DFT results

r2SCAN+rVV10 run on Pbcn Hf₀.₅Zr₀.₅O₂ (011) slab in vacuum (8 cation layers), orientation given in the axes of a 4.9 × 5.7 × 5.2 Å cell, Hf planes alternating with Zr planes, 3 H₂O per surface, in-plane cell area 38 Å² (remark: not checked against measurements; sensitive to the arrangement of H; the k-mesh can miss a band edge) finished: ionisation energy on the higher-vacuum-level side = 6.60 eV, ionisation energy on the lower-vacuum-level side = 6.35 eV, electron affinity (E_vac − EC), higher-E_vac face = 1.60 eV, electron affinity Eea of the termination with the lower vacuum energy = 1.35 eV, calculated band gap (counting any surface states) = 5.00 eV
one-shot HSE06 on r2SCAN+rVV10 orbitals and geometries run on free-standing TiO₂(110) thin film (rutile, P42/mnm, 6 cation layers), p(2×1), clean surfaces, 1 Be on Ti sites plus 1 O vacancy per 38 Å², dopants one cation layer below the surface (remark: not checked against measurements; the k-mesh can miss a band edge) finished: vacuum level on the side nearer the dopants minus the valence band edge energy = 8.41 eV, ionization energy I of the face farther from the dopants = 8.36 eV
one-shot HSE06 on r2SCAN+rVV10 orbitals and geometries run on 6-cation-layer free-standing (101̄0) slab of hexagonal wurtzite GaN (P63mc), p(2×1), clean surfaces, 1 Al on Ga sites per 33 Å², dopants one cation layer below the surface (remark: not checked against measurements; the k-mesh can miss a band edge) finished: vacuum level on the side nearer the dopants minus the valence band edge energy = 6.49 eV, ionization energy I of the face farther from the dopants = 6.51 eV, EA (surface nearest the dopants) = 3.58 eV, E_vac − E_CBM at the far surface = 3.60 eV, calculated band gap (counting any surface states) = 2.91 eV
HSE06 on r2SCAN+rVV10 geometries run on slab model of the orthorhombic Pca21 ZrO₂ (011) surface (free-standing, 8 cation layers), polar axis: c, substitution: 3 O → 2 N, substitutions per face per cell: 1, cell area: 38 Å² (remark: this method missed its lab check; the k-mesh can miss a band edge) finished: ionization energy from the bulk VBM at the positive polar surface = 7.04 eV
one-shot HSE06 on r2SCAN+rVV10 orbitals and geometries run on isolated ZnO(110) slab of 10 cation planes built from the B1 (Fm-3m) phase, 2×2 in-plane cell, uptake of 3 HF per face per 51 Å² (remark: this method missed its lab check; sensitive to the arrangement of H; the k-mesh can miss a band edge) finished: ionization energy (IE) from the bulk VBM to the mean vacuum level of the two faces = 7.01 eV
one-shot HSE06 on r2SCAN+rVV10 orbitals and geometries run on a free-standing (001) film of 6 cation layers cut from α-PbO2-type (Pbcn) GeO2, indexed on a 4.3 × 5.3 × 4.8 Å cell, 2×1 cell, with 2 H2O taken up on each face per 46 Å² cell (remark: not checked against measurements; sensitive to the arrangement of H; the k-mesh can miss a band edge) finished: ionization energy averaged over both surfaces = 8.28 eV, EA (average of both surfaces) = 4.47 eV, calculated band gap (counting any surface states) = 3.81 eV
r2SCAN+rVV10 run on t-ZrO₂ (101) slab in vacuum (P42/nmc, 6 cation layers), indexed with a = 3.6 Å, b = 3.6 Å, c = 5.2 Å, clean slab, 1 Zr replaced by Zn in the middle layers, with 1 O vacancy, per 45 Å² cell (remark: not checked against measurements; the doped film is only metastable; the k-mesh can miss a band edge) finished: ionisation energy on the higher-vacuum-level side = 7.16 eV, ionisation energy on the lower-vacuum-level side = 6.87 eV, electron affinity (E_vac − EC), higher-E_vac face = 2.93 eV, electron affinity Eea of the termination with the lower vacuum energy = 2.65 eV, calculated band gap (counting any surface states) = 4.22 eV
one-shot HSE06 on r2SCAN+rVV10 orbitals and geometries run on free-standing TiO₂(110) thin film (rutile, P42/mnm, 6 cation layers), p(2×1), clean surfaces, 2 Gd on Ti sites plus 1 O vacancy per 38 Å², dopants one cation layer below the surface (remark: not checked against measurements; the k-mesh can miss a band edge; 4f levels left out) finished: vacuum level on the side nearer the dopants minus the valence band edge energy = 8.66 eV, ionization energy I of the face farther from the dopants = 8.38 eV
one-shot HSE06 on r2SCAN+rVV10 orbitals and geometries run on free-standing (1̄11) slab of monoclinic (P21/c) HfO₂ with 6 cation layers, p(2×1), clean surfaces, 2 substitutional La at Hf sites with 1 O vacancy per 87 Å² cell, dopants in the surface cation layer (remark: not checked against measurements; the k-mesh can miss a band edge) finished: vacuum level on the side nearer the dopants minus the valence band edge energy = 6.75 eV, ionization energy I of the face farther from the dopants = 7.60 eV, EA (surface nearest the dopants) = 1.53 eV, E_vac − E_CBM at the far surface = 2.38 eV, calculated band gap (counting any surface states) = 5.22 eV
r2SCAN+rVV10 run on free-standing SnO₂(100) thin film (rutile, P42/mnm, 6 cation layers), (2×1) cell, peroxide-type oxygen coverage of 1 added O per 30 Å² on each side (remark: the same calculation in HSE06 missed its lab check; the k-mesh can miss a band edge) finished: ionization energy (IE) from the bulk VBM to the mean vacuum level of the two faces = 9.14 eV
one-shot HSE06 on r2SCAN+rVV10 orbitals and geometries run on free-standing (1̄11) slab of monoclinic (P21/c) ZrO₂ with 6 cation layers, 2 H₂O per face per 44 Å² cell, with 2 Y substituting Zr and 1 O vacancy in the same cell, dopants in the first cation layer (remark: not checked against measurements; sensitive to the arrangement of H; the k-mesh can miss a band edge) finished: vacuum level on the side nearer the dopants minus the valence band edge energy = 5.92 eV, ionization energy I of the face farther from the dopants = 7.37 eV, EA (surface nearest the dopants) = 0.75 eV, E_vac − E_CBM at the far surface = 2.20 eV, calculated band gap (counting any surface states) = 5.17 eV
one-shot HSE06 on r2SCAN+rVV10 orbitals and geometries run on free-standing (001) slab of monoclinic (P21/c) Hf₀.₅Zr₀.₅O₂ with 6 cation layers, 2×1 cell with Hf and Zr in alternating planes, unpassivated surfaces, 1 Ca replacing Hf and 1 O vacancy per 53-Å² cell, dopants in cation layer 2 counted from the side with the lower vacuum level before doping (remark: not checked against measurements; the k-mesh can miss a band edge) finished: IE on the side of the slab with the higher vacuum level before doping = 8.88 eV, ionisation energy at the face with the lower vacuum level before doping = 8.94 eV, EA of the face with the higher vacuum level before doping = 3.70 eV, electron affinity at the face with the lower vacuum level before doping = 3.77 eV, calculated band gap (counting any surface states) = 5.17 eV
one-shot HSE06 on r2SCAN+rVV10 orbitals and geometries run on a free-standing (10-10) film of 6 cation layers cut from wurtzite (P63mc) AlN, 3×2 cell, bare, doped with 1 Y for Al per 92 Å² cell, dopants in the outermost cation layer (remark: not checked against measurements; the k-mesh can miss a band edge) finished: vacuum level on the side nearer the dopants minus the valence band edge energy = 5.44 eV, ionization energy I of the face farther from the dopants = 6.31 eV, EA (surface nearest the dopants) = 1.89 eV, E_vac − E_CBM at the far surface = 2.77 eV, calculated band gap (counting any surface states) = 3.55 eV
one-shot HSE06 on r2SCAN+rVV10 orbitals and geometries run on slab model of the orthorhombic Pca21 Hf₀.₅Zr₀.₅O₂ (100) surface (free-standing, 6 cation layers), polar axis c, Hf and Zr in alternate planes, 1×2 cell, bare, doped with 1 La for Hf and 1 F for O per 51 Å² cell, dopants in the outermost cation layer at the face with the lower vacuum level before doping (remark: not checked against measurements; the doped film is only metastable; the k-mesh can miss a band edge) finished: IE on the side of the slab with the higher vacuum level before doping = 8.36 eV, ionisation energy at the face with the lower vacuum level before doping = 7.28 eV, EA of the face with the higher vacuum level before doping = 2.98 eV, electron affinity at the face with the lower vacuum level before doping = 1.90 eV, calculated band gap (counting any surface states) = 5.38 eV
r2SCAN+rVV10 run on t-HfO₂ (101) slab in vacuum (P42/nmc, 6 cation layers), indexed on a 3.6 × 3.6 × 5.2 Å cell, with 2 H2O taken up on each face, doped with 1 Al for Hf and 1 interstitial H per 45 Å² cell, dopants in the middle layers (remark: not checked against measurements; the doped film is only metastable; sensitive to the arrangement of H; the k-mesh can miss a band edge) finished: IE on the side of the slab with the higher vacuum level before doping = 6.83 eV, ionisation energy at the face with the lower vacuum level before doping = 6.55 eV, EA of the face with the higher vacuum level before doping = 2.26 eV, electron affinity at the face with the lower vacuum level before doping = 1.98 eV, calculated band gap (counting any surface states) = 4.57 eV
one-shot HSE06 on r2SCAN+rVV10 orbitals and geometries run on a free-standing (111) film of 6 cation layers cut from monoclinic (P21/c) ZrO2, bare, doped with 2 La for Zr and 1 O vacancy per 49 Å² cell, dopants in the second cation layer (remark: not checked against measurements; the k-mesh can miss a band edge) finished: vacuum level on the side nearer the dopants minus the valence band edge energy = 7.21 eV, ionization energy I of the face farther from the dopants = 7.86 eV, EA (surface nearest the dopants) = 2.00 eV, E_vac − E_CBM at the far surface = 2.65 eV, calculated band gap (counting any surface states) = 5.21 eV
r2SCAN+rVV10 run on free-standing (1̄11) slab of monoclinic (P21/c) Hf₀.₅Zr₀.₅O₂ with 6 cation layers, Hf and Zr in alternate planes, with 2 H2O taken up on each face, doped with 2 Gd for Hf and 1 O vacancy per 44 Å² cell, dopants in the outermost cation layer at the face with the higher vacuum level before doping (remark: not checked against measurements; sensitive to the arrangement of H; the k-mesh can miss a band edge; 4f levels left out) finished: IE on the side of the slab with the higher vacuum level before doping = 5.10 eV, ionisation energy at the face with the lower vacuum level before doping = 6.58 eV, EA of the face with the higher vacuum level before doping = 0.79 eV, electron affinity at the face with the lower vacuum level before doping = 2.26 eV, calculated band gap (counting any surface states) = 4.32 eV
one-shot HSE06 on r2SCAN+rVV10 orbitals and geometries run on a free-standing (111) film of 5 cation layers cut from monoclinic (P21/c) HfO2, with 3 HCl taken up on each face per 49 Å² cell (remark: this method missed its lab check; sensitive to the arrangement of H; the k-mesh can miss a band edge) finished: ionization energy (IE) from the bulk VBM to the mean vacuum level of the two faces = 9.79 eV
one-shot HSE06 on r2SCAN+rVV10 orbitals and geometries run on free-standing (1̄11) slab of monoclinic (P21/c) Hf₀.₅Zr₀.₅O₂ with 6 cation layers, alternating Hf and Zr planes, bare slab, 2 Dy replacing Hf plus 1 O vacancy per 44 Å² in-plane cell, dopants one cation layer below the surface (remark: not checked against measurements; includes a move of the O vacancy to the surface; the k-mesh can miss a band edge; 4f levels left out) finished: vacuum level on the side nearer the dopants minus the valence band edge energy = 7.16 eV, ionization energy I of the face farther from the dopants = 7.56 eV, EA (surface nearest the dopants) = 1.89 eV, E_vac − E_CBM at the far surface = 2.29 eV, calculated band gap (counting any surface states) = 5.27 eV
one-shot HSE06 on r2SCAN+rVV10 orbitals and geometries run on isolated MgO(100) slab of 7 cation planes built from the B1 (Fm-3m) phase, 1 Ba (on Mg) per 79 Å² 3×3 cell, clean faces, dopants in the first cation layer (remark: not checked against measurements; the k-mesh can miss a band edge) finished: vacuum level on the side nearer the dopants minus the valence band edge energy = 4.88 eV, ionization energy I of the face farther from the dopants = 6.26 eV, EA (surface nearest the dopants) = 0.72 eV, E_vac − E_CBM at the far surface = 2.10 eV, calculated band gap (counting any surface states) = 4.16 eV
one-shot HSE06 on r2SCAN+rVV10 orbitals and geometries run on 7-cation-layer free-standing (0001) slab of hexagonal wurtzite GaN (P63mc), 2 × 2, OH⁻ and H⁺ adsorbed on the positive and negative faces respectively, 3 of each per cell, 1 Sc for Ga per 35 Å² cell in the middle layers (remark: not checked against measurements; sensitive to the arrangement of H; the k-mesh can miss a band edge) finished: ionization energy (IE) of the surface toward which the polarization points = 5.71 eV, ionization potential (IP) of the negative polar face = 4.77 eV, E_vac − E_CBM at the positive polar face = 2.60 eV, electron affinity (negative polarization face) = 1.66 eV, calculated band gap (counting any surface states) = 3.11 eV